Formula & System & Method & Largest C-Mo-Cl angle [degrees] & Cl-Mo-Cl angle [degrees] \\
\hline
gaseous MoCl2(CO)3⁺ & doublet, cation of: tricarbonyldichloromolybdenum & ωB97X-D3(BJ) & 113 & 134 \\